Crystal  System  Functional  Remark  Average inclination of the tails to the substrate normal [degrees]
bare α-Al2O3(1-102)  ordered monolayer of the sulfonic acid C10H5F17O3S (R-SO3H → RSO3* + H*, R = 1H,1H,2H,2H-perfluorodecyl, H* on a surface anion), 2.74 molecules per nm², 2 per cell  rev-vdW-DF2  this kind of calculation missed its lab check; such tilts were far too large  44.5
bare Au(111)  ordered monolayer of the alcohol C12H26O (R-OH → RO* + ½ H2, R = dodecyl), 5.49 molecules per nm², 2 per cell  rev-vdW-DF2  this kind of calculation missed its lab check; such tilts were far too large; without the herringbone reconstruction  22.5
pristine Rh(111)  ordered monolayer of the thiol C6H5F9S (R-SH → RS* + ½ H2, R = 1H,1H,2H,2H-perfluorohexyl), 2-molecule cell, 3.22 molecules/nm²  rev-vdW-DF2  this kind of calculation missed its lab check; such tilts were far too large  44.5
bare NiAl(110)  ordered monolayer of the sulfonic acid C18H38O3S (R-SO3H → RSO3* + ½ H2, R = octadecyl), 3.46 molecules per nm², 2 per cell  rev-vdW-DF2  this kind of calculation missed its lab check; such tilts were far too large  53.5
pristine Ta(110)  ordered monolayer of the phosphonic acid C6H2F5O3P (R-PO(OH)2 → RPO3H* + ½ H2, R = pentafluorophenyl), 2-molecule cell, 4.35 molecules/nm²  rev-vdW-DF2  this kind of calculation missed its lab check; such tilts were far too large  2
bare wurtzite ZnO(10-10)  ordered monolayer of the carboxylic acid C13H23F3O2 (R-COOH → RCOO* + H*, R = 12,12,12-trifluorododecyl, H* on a surface anion), 3.98 molecules per nm², 2 per cell  rev-vdW-DF2  this kind of calculation missed its lab check; such tilts were far too large  44
bare rutile SnO$_2$(110)  ordered monolayer of the amine C4H11N (R-NH2 → RNH2*, R = butyl), 2-molecule cell, 3.11 molecules/nm²  rev-vdW-DF2  this kind of calculation missed its lab check; sensitive to the slab's thickness; such tilts were far too large  63.5
unmodified RuAl (110) surface  ordered monolayer of the amine C10H6F17N (R-NH2 → RNH2*, R = 1H,1H,2H,2H-perfluorodecyl), 2-molecule cell, 3.19 molecules/nm²  rev-vdW-DF2  this kind of calculation missed its lab check; r2SCAN+rVV10's magnetism here may be an artefact; such tilts were far too large  35